Simulation summary

## (110)-oriented MgF2 surface, ligand transfer F* + AlCl3 → Cl* + AlFCl2, which hands Cl to a top Mg atom (originally bonded to 5 F), 1.58 nm² slab cell
r2SCAN+rVV10 results
zero-point correction to the adsorption energy before reaction: 0.04 eV

## Si(111) whose top-layer Si atoms each carry one Cl, etch step F(g) → F (on the site's own Si), with none of the surface's bonds parted (the first reaction of F• near the Si-Si back bond of (*Si)3SiCl), 1.15 nm² slab cell
r2SCAN+rVV10 results
remark: the gas has taken charge in one state, which semilocal DFT tends to put too low
zero-point correction to the adsorption energy before reaction: 0.01 eV

## Si0.5Ge0.5(100), with OH on each dimer's Si and H on its Ge, on alternate sides of the row, etch step (*Ge)(*GeH)(*Si)Si(OH) + HCl(g) → (*GeH)(*Si)SiCl(OH) + *GeH (HCl breaking the Si-Ge back bond), at the Si that starts bonded to O at 1.66, Si at 2.36, Ge at 2.39 and Ge at 2.47 Å, whose 2.39 Å bond breaks, 1.22 nm² cell
r2SCAN+rVV10 results
remark: one random arrangement of the alloy
ZPE correction to the reactant adsorption energy: 0.06 eV
ZPE(product) − ZPE(separated reactants): 0.06 eV

## Si3N4 (amorphous, surface NH2: 4.3 nm⁻², surface NH: 4.3 nm⁻²), etch step (*N)3Si(NH2) + HF(g) → (*N)2SiF(NH2) + *NH (HF breaking the Si-N back bond, with a neighbouring group of the surface as the proton's relay), Si center with Si-N distances of 1.72, 1.75, 1.77 and 1.77 Å before reaction, 1.77 Å bond cleaved, 1.16 nm² simulation cell
r2SCAN+rVV10 results
remark: one patch of a glass that a learned potential made; one site of one small amorphous model; the surface is metastable, as it has a lower form
ZPE correction to the reactant adsorption energy: 0.09 eV